Calculated properties

When corundum-type In₂O₃ is calculated with r²SCAN for the defects, against the other code's G0W0 band edges, the p-type doping limit above G0W0's valence-band top is 1.27 eV and the n-type doping limit below G0W0's conduction-band bottom is -2.20 eV.
When Sr₃SnNb₈O₂₄ (space group #1) is calculated with r²SCAN for the defects, against the other code's G0W0 band edges, the p-type doping limit above G0W0's valence-band top is 1.81 eV.
We ran r²SCAN for the defects, against the other code's G0W0 band edges on Mg₂OSe (space group #59) and found that its p-type doping limit above G0W0's valence-band top is 0.65 eV and its n-type doping limit below G0W0's conduction-band bottom is 0.52 eV.
We ran r²SCAN for the defects, against the other code's G0W0 band edges on Sn₂GeO₆ (space group #136) and found that its p-type doping limit above G0W0's valence-band top is 1.23 eV and its n-type doping limit below G0W0's conduction-band bottom is -1.97 eV.
We ran r²SCAN for the defects, against the other code's G0W0 band edges on SrCa₃N₂F₂ (space group #13) and found that its p-type doping limit above G0W0's valence-band top is 1.30 eV.
We ran r²SCAN for the defects, against the other code's G0W0 band edges on YZnAsO (space group #129) and found that its p-type doping limit above G0W0's valence-band top is -0.14 eV and its n-type doping limit below G0W0's conduction-band bottom is 0.76 eV.
We ran r²SCAN for the defects, against the other code's G0W0 band edges on tetragonal SrTiO3 (space group I4/mcm) and found that its p-type doping limit above G0W0's valence-band top is 1.21 eV and its n-type doping limit below G0W0's conduction-band bottom is -1.10 eV.
When GaO (space group #61) is calculated with r²SCAN for the defects, against the other code's G0W0 band edges, the p-type doping limit above G0W0's valence-band top is 0.58 eV and the n-type doping limit below G0W0's conduction-band bottom is -0.55 eV.